DFT results

* Cs2YbCdBi2 (No. 115): r2SCAN+rVV10 shortest Cd–Bi distance 3.11 Å, shortest Yb–Bi distance 3.11 Å, shortest Cs–Bi distance 3.92 Å
* Ra2PaTiO6 (No. 225): r²SCAN shortest Ti–O distance 2.09 Å, shortest Pa–O distance 2.19 Å, shortest Ra–O distance 3.02 Å
* Y6C2Bi3 (No. 139): r2SCAN+rVV10 shortest Y–C distance 2.26 Å, shortest Y–Bi distance 3.21 Å
* RbPuTiBr6 (C2/c): r2SCAN+U shortest Ti–Br distance 2.73 Å, shortest Pu–Br distance 2.88 Å, shortest Rb–Br distance 3.44 Å
* MoNiP (No. 62): r²SCAN shortest Ni–P distance 2.22 Å, shortest Mo–P distance 2.43 Å
* IrPdZn6 (Pmm2): r²SCAN distance between nearest zinc atoms 2.56 Å, shortest Ir–Zn distance 2.60 Å, shortest Pd–Zn distance 2.63 Å
* C11H18Cl3N2NbO2 (No. 2): r2SCAN+rVV10 shortest H–C distance 1.08 Å, distance between nearest nitrogen atoms 1.31 Å, shortest N–C distance 1.40 Å, shortest C–O distance 1.44 Å, shortest N–Nb distance 1.78 Å, shortest Nb–Cl distance 2.39 Å
* MgFeRhPt (No. 216): r²SCAN shortest Fe–Rh distance 2.65 Å, shortest Mg–Pt distance 2.65 Å, shortest Mg–Rh distance 2.65 Å